A Ca–Cd defect pair (Ca<sub>Ga</sub>–Cd<sub>Ga</sub>) in GaN (charge +1, spin 3/2, about C1 symmetry, nucleus: Ga with 4 N at 1.91 to 1.94 Å, 5.45 Å from the atom with the most spin) was studied in HSE06 hybrid DFT (remark: a state with opposed spins is lower; the ground state is unsure; the isotropic part lacks core polarization), where its principal ⁶⁹Ga hyperfine value (smallest in size) equals -31.0 MHz, its principal ⁶⁹Ga hyperfine value (middle in size) equals -31.6 MHz and its principal ⁶⁹Ga hyperfine value (largest in size) equals -32.5 MHz.
A Li–Si defect pair (Li<sub>Ga</sub>–Si<sub>Ga</sub>) in beta-Ga<sub>2</sub>O<sub>3</sub> (No. 12) (charge 0, spin 1/2, on the Ga site with 4 O at a mean 1.84 Å and the Ga site with 4 O at a mean 1.84 Å, about C1 symmetry, nucleus: Ga with 4 O at 1.81 to 1.89 Å, 1.89 Å from the atom with the most spin) was studied in HSE06 hybrid DFT (remark: the isotropic part lacks core polarization), where its principal ⁶⁹Ga hyperfine value (smallest in size) equals -80.3 MHz, its principal ⁶⁹Ga hyperfine value (middle in size) equals -83.4 MHz and its principal ⁶⁹Ga hyperfine value (largest in size) equals -85.6 MHz.
N on As's site next to S on As's site in zinc-blende GaAs (F-43m) (charge 0, spin 1/2, about Cs symmetry, nucleus: Ga with 1 N at 2.08 Å, 2 As at 2.55 Å and 1 S at 2.72 Å, with the most spin) was studied in HSE06 hybrid DFT (remark: this charge is never the stable one; probably depends on the cell's size; the isotropic part lacks core polarization), where its principal ⁶⁹Ga hyperfine value (smallest in size) equals 2535 MHz, its principal ⁶⁹Ga hyperfine value (middle in size) equals 2547 MHz and its principal ⁶⁹Ga hyperfine value (largest in size) equals 2598 MHz.